{"compound": "PtRh3Ca2", "space_group": "R-3m", "method": "optB88-vdW", "density of electronic states g(E) within roughly 0.2 eV on either side of the Fermi level [states/eV per atom]": 0.817}
{"compound": "Al2Hf2C", "space_group": "R-3m", "method": "PBEsol", "E_f [eV atom⁻¹]": -0.47}
{"compound": "CuAs2O6", "space_group": "P-1", "system": "on the lattice of CuV2O6", "method": "HSE06", "calculated Eg [eV]": 2.94}
{"compound": "C8H6BrN3O2", "space_group": "P-1", "system": "at 2 GPa", "method": "vdW-DF3-opt2", "calculated minimum direct band gap [eV]": 2.789}
{"compound": "LuYLi2S4", "space_group": "I-4m2", "method": "HSE06", "energy at which optical absorption first reaches 10 per micrometre [eV]": 3.962, "reflectivity at 589 nm [%]": 17.70, "refractive index at a wavelength of 589 nm": 2.452, "k (589 nm)": 0.000, "refractive index at a wavelength of 193 nm": 2.536, "k (193 nm)": 1.631}
{"compound": "SnZnBr6", "space_group": "R-3", "method": "r2SCAN", "calculated Eg [eV]": 1.26}
{"compound": "FeCoPt", "space_group": "P63/mmc", "system": "at 1.5 GPa", "method": "PBEsol+SOC", "net magnetization [μ_B/atom]": 1.60}
{"compound": "Co2RhZnC", "space_group": "P4/mmm", "method": "PBEsol+SOC", "density of electronic states g(E) within roughly 0.2 eV on either side of the Fermi level [states/eV per atom]": 0.728, "largest on-site spin moment [μ_B]": 0.505, "maximum absolute site-resolved orbital moment m_orb [μ_B]": 0.011}